Simulation summary

We ran r²SCAN on LaY2Ni9 intermetallic (No. 166) and found that its N(EF) is 0.81 per eV per atom.
When LiTiF5 (Immm) is calculated with r²SCAN, the computed VBM–CBM gap is 4.49 eV.
We ran r2SCAN+rVV10 on C5H4BrClCuN (No. 14) and found that its electron effective mass mn* (density of states) is 11 m0, its effective conduction band density of states (300 K) is 9.4e+20 per cm³, its energy of the next conduction band above the lowest one is 0.00 eV, its valence-band hole effective mass is 4.8 m0, its hole density-of-states effective mass is 5.6 m0 and its effective density of states at the valence band edge at room temperature is 3.3e+20 per cm³.
When MgAu5Zn intermetallic (No. 123) is calculated with r²SCAN, the R at λ = 450 nm is 59 %, the R at λ = 550 nm is 82 %, the R at λ = 633 nm is 87 % and the R at λ = 650 nm is 87 %.
We ran r²SCAN on Mn3Fe intermetallic (No. 25) and found that its distance between nearest iron atoms is 2.65 Å and its distance between nearest manganese atoms is 2.65 Å.
When Ba3Ag5 intermetallic (No. 63) is calculated with r²SCAN, the average volume per atom is 31.5 Å^3/atom.
We ran r²SCAN on HfZr2 (Cmcm) and found that its plasma frequency is 3.77 eV, its √⟨v_F²⟩ is 4.36 ×10⁵ m/s, its interconnect figure of merit ρλ is 16.0 ×10⁻¹⁶ Ω m², its min. plasma freq. is 3.14 eV, its maximum plasma frequency is 4.25 eV and its ρλ along the most favorable axis is 11.6 ×10⁻¹⁶ Ω m².
When Ba2Pd5Cu5 intermetallic (No. 47) is calculated with r²SCAN, the average volume per atom is 17.9 Å^3/atom.
We ran r²SCAN on Hf3Co2IrGa3 (P-62m) and found that its Co NQCC (absolute value) is 85.7 MHz, its highest-frequency Co NQR line is 18.4 MHz, its principal EFG component Vzz at the Ga site is 5.69 ×10²¹ V/m², its EFG asymmetry parameter η at the Ga site is 0.04, its Ga NQCC (absolute value) is 23.5 MHz and its highest-frequency Ga NQR line is 11.8 MHz.
We ran r2SCAN+rVV10 on CsHgScCl6 (cesium mercury scandium chloride) (No. 149) and found that its Sc NQCC (absolute value) is 2.21 MHz, its highest-frequency Sc NQR line is 0.473 MHz, its principal EFG component Vzz at the Cl site is -6.84 ×10²¹ V/m², its EFG asymmetry parameter η at the Cl site is 0.67, its Cl NQCC (absolute value) is 13.5 MHz and its highest-frequency Cl NQR line is 7.25 MHz.
We ran r2SCAN+U on MgMn2O4 (magnesium manganese oxide) (No. 9) and found that its maximum integrated spin magnetization within an atomic sphere is 3.94 μB and its min E(other magnetic orders) − min E(altermagnetic orders) is -16 meV per magnetic atom.
We ran r²SCAN on FePd2Pt2 intermetallic (No. 139) and found that its perceptual lightness L* is 87, its CIELAB a* is 0.00, its b* is 4 and its chroma (C*ab) is 4.
When BaGa3 intermetallic (No. 194) is calculated with r²SCAN, the Ba 5d contribution to N(EF) in states per eV per Ba atom is 0.87, the Ga 4s contribution to N(EF) in states per eV per Ga atom is 0.033 and the Ga 4p contribution to N(EF) in states per eV per Ga atom is 0.48.
When Mg3Ni2 intermetallic (No. 148) is calculated with r²SCAN, the average Mg Bader charge is 1.47 e and the average Ni Bader charge is -2.21 e.
We ran r2SCAN shifted to the HSE06 gap on SnGeO3 (No. 15) and found that its long-wavelength refractive index is 2.07, its high-frequency dielectric constant is 4.28, its refractive index n (λ = 589 nm) is 2.15, its long-wavelength birefringence is 0.097, its birefringence Δn at 589 nm is 0.112 and its direct optical absorption onset E_onset at 1 μm⁻¹ is 3.34 eV.
We ran r²SCAN on Sc3Zr3IrTe2 (scandium zirconium iridium telluride) (No. 189) and found that its magnetic moment on the scandium atom is 0.07 μB, its magnetic moment on the zirconium atom is 0.04 μB and its magnetic moment on the iridium atom is 0.04 μB.
When La3Ni4Ge2 (lanthanum nickel germanide) (No. 12) is calculated with r²SCAN, the plasma frequency is 2.59 eV, the √⟨v_F²⟩ is 2.65 ×10⁵ m/s, the interconnect figure of merit ρλ is 22.1 ×10⁻¹⁶ Ω m², the min. plasma freq. is 1.55 eV, the maximum plasma frequency is 3.26 eV and the ρλ along the most favorable axis is 14.7 ×10⁻¹⁶ Ω m².
We ran r²SCAN on Ca4Au3In intermetallic (No. 25) and found that its unscreened Drude plasma energy is 3.80 eV, its lowest principal unscreened plasma frequency is 2.80 eV, its energy of the lowest plasmon mode is 8.34 eV, its Q_LSP (−ε′/ε″) at 633 nm is 1.1, its fraction of incident sunlight absorbed by an opaque specimen is 35 % and its visible light transmittance of a 10 nm film is 50 %.
We ran HSE06 on Cr2GeTe6 (No. 162) and found that its computed VBM–CBM gap is 0.00 eV.
We ran r²SCAN on Bi3MgZn2O8 (P-1) and found that its stiffness coefficient c24 is -5.2 GPa, its stiffness coefficient c25 is 1.2 GPa, its stiffness coefficient c26 is -9.2 GPa, its stiffness coefficient c34 is -13.1 GPa, its stiffness coefficient c35 is 29.1 GPa and its stiffness coefficient c36 is -1.5 GPa.
When Tl2UOF5 (No. 107) is calculated with r2SCAN+rVV10, the separation of the two highest valence bands in the VBM spin channel is 2.06 eV.
When C4H12N2NiO6S2 (No. 14) is calculated with r2SCAN+rVV10, the bulk modulus B is 23 GPa.
When GdIrH6 (gadolinium iridium hydride) (No. 166) is calculated with r²SCAN, the net spin moment is 0.00 μ_B/atom.
When Sc3MgPd2 intermetallic (No. 123) is calculated with r²SCAN, the real part of the dielectric function at 633 nm is -5.5 and the imaginary part of the dielectric function at 633 nm is 11.